Ge5Si3C6 [P1], neutral Ge interstitial, 28-atom cell by r²SCAN -> near-Fermi-level density of states (DOS, window half-width ≈ 0.4 eV) 0.092 states/eV per atom
Ca2MgAu3Al4 [C222], Sn_Al (site 3 of 3), 1-in-12 replacement by HSE06 -> near-Fermi-level density of states (DOS, window half-width ≈ 0.4 eV) 0.424 states/eV per atom
WRu3Si2 [P4/mmm], Ge_Si, dopant: Ge, 5.56% by PBEsol (remark: doubtful) -> near-Fermi-level density of states (DOS, window half-width ≈ 0.4 eV) 0.435 states/eV per atom
C54 TiSi2 [Fddd], Cd_Si, dopant: Cd, 25% by HSE06 -> near-Fermi-level density of states (DOS, window half-width ≈ 0.4 eV) 0.555 states/eV per atom
BiSbAs2 [Pm] by PBEsol -> near-Fermi-level density of states (DOS, window half-width ≈ 0.4 eV) 0.169 states/eV per atom
BaAuAl2Ge [I4mm], As_Ge, 1-in-5 replacement by r²SCAN+SOC -> near-Fermi-level density of states (DOS, window half-width ≈ 0.4 eV) 0.297 states/eV per atom
Mo3Ir [Pm-3n] by BLYP -> near-Fermi-level density of states (DOS, window half-width ≈ 0.4 eV) 1.220 states/eV per atom
IrCuAl2 [Fm-3m], Ir_Cu^{×}, simulation box of 32 atoms by HSE06 -> near-Fermi-level density of states (DOS, window half-width ≈ 0.4 eV) 0.259 states/eV per atom
La2Ni4AgP3 [P-4m2] by r²SCAN+rVV10 -> near-Fermi-level density of states (DOS, window half-width ≈ 0.4 eV) 0.537 states/eV per atom
Mn3Ir2Pt10Ga [Pmm2], closely spaced dopants by PBEsol -> near-Fermi-level density of states (DOS, window half-width ≈ 0.4 eV) 0.787 states/eV per atom, DOS spin polarization near EF 35.38 %, net spin magnetisation per cell 11.57 μ_B, maximum local spin moment 3.740 μ_B, pair association energy (negative favors association) -0.038 eV
Ti3CuAl2 [P2/m], Al_Cu^{×}, simulation box of 24 atoms by OFR2 -> near-Fermi-level density of states (DOS, window half-width ≈ 0.4 eV) 0.909 states/eV per atom
Ni3Al2 [Fdd2], Co substituting for Ni (site 1 of 2), 1 in 18 by HSE12s (remark: doubtful: the run may have ended in a false, metastable or unconverged electronic or spin state) -> near-Fermi-level density of states (DOS, window half-width ≈ 0.4 eV) 0.360 states/eV per atom
La4Si2Sb [I-42d], Ni_Si, 1-in-8 replacement by HISS+SOC -> near-Fermi-level density of states (DOS, window half-width ≈ 0.4 eV) 0.540 states/eV per atom
ScZr9In2 [P4/mmm] by r²SCAN -> near-Fermi-level density of states (DOS, window half-width ≈ 0.4 eV) 1.046 states/eV per atom
TiNb2Pt [P4_2/mmc], W_Ti, 1-in-8 replacement by r²SCAN+SOC -> near-Fermi-level density of states (DOS, window half-width ≈ 0.4 eV) 0.847 states/eV per atom
Sc2HfIr9 [P4/mmm], Ir_Sc^{×}, simulation box of 24 atoms by HSE06 -> near-Fermi-level density of states (DOS, window half-width ≈ 0.4 eV) 0.516 states/eV per atom